Task: estimate the rSCAN result for As_In⁰ (next to 1 As and 3 P) in ordered In0.4Ga0.6P0.2As0.8 (Cm, no. 8) (30 atoms/cell).
Answer: largest local magnetic moment (spin contribution) 0.000 μB

Q: What does r²SCAN give for the (001) facet of GaTa4Se8 (F-43m, no. 216) (15.5 Å thick) (remark: doubtful: it includes the strain energy of another functional's geometry)?
A: The surface formation energy is 0.30 J m-2.

Q: What does PBE give for Na4SeSO8 (F222, no. 22)?
A: The ΔH_mix relative to Na2SO4 (Fddd) and Na2SeO4 (Fddd) is 4.602 meV per atom.

Q: What does PBE0@PBE give for a 2D form of portlandite CaH2O2 (3L)?
A: The theoretical band gap E_g is 6.07 eV.

Q: What does PBE give for Ga4Al3P7 (R3m, no. 160)?
A: The formation enthalpy is -0.51 eV/atom.

Task: estimate the PBEsol result for the (001) facet of Ge (12.8 Å thick hydrogen-passivated film).
Answer: CBM depth below vacuum 3.69 eV

Q: What does PW91 give for the (010) facet of MgBe3O4 (Cm, no. 8) (4.3 Å thick)?
A: The ionization potential is 5.73 eV.

Q: What does PBEsol give for Sn substituting for Al in GaAl2Sb2As (Cm) (1 in 10)?
A: The theoretical width of the largest electronic gap close to E_F is 0.382 eV and the theoretical occupied-unoccupied gap is 0.000 eV.